First-principles data

| compound | space group | case | theory | remark | result |
|---|---|---|---|---|---|
| BaPdTl | Pbcm | (1 0 0) surface | RPA, on RPBE's structures | relaxed again to a volume 8% larger than its try's | adsorption energy of CO in the RPA -0.78 eV |
| V4GaGeC2 | P-6m2 | - | r2SCAN meta-GGA | - | density 6.54 g/cm³; energy above competing phases 2 meV/atom; cohesive energy 5.64 eV/atom; states at Fermi level 0.43 per eV per atom |
| Ca5Pt3 | I4/mcm | - | r²SCAN+rVV10 | - | formation energy -0.81 eV per atom |
| Na4RuO4 | I4/m | - | r2SCAN meta-GGA | - | calculated band gap 0.67 eV |
| La12Bi3TaO28 | C2/m | - | r²SCANh | - | calculated band gap 2.98 eV |
| ZnIn2TeS3 | Pm | orbitals: In S Te Zn | r²SCAN+rVV10 | - | calculated excess of a free layer's least direct gap over its band gap 0.00 eV; depth of a free layer's highest filled level below the vacuum's 4.991 eV; step in the vacuum level across a free layer 0.04 eV; calculated excess of a free layer's band gap over the crystal's 0.16 eV; net moment of a free layer 0 μB per nm² |
| ordered Mg0.6Hg0.4Se | I-4m2 | - | r²SCAN+rVV10 | - | binding energy of a hydrogen-like donor 17.1 meV; orbital radius of a hydrogen-like donor 36.9 Å; static permittivity that screens a point charge 11.4 |
| BaYCuS3 | Cmcm | (1 3 0) surface | RPBE | - | adsorption energy of whole CO2 in RPBE -0.17 eV |